Calculated properties

LDA gives Ti2Se (P63/mmc) (-3.6% biaxial strain in the (0001) plane) (remark: without LO-TO splitting) an ω<sub>max</sub>(Γ) of 348 cm^-1.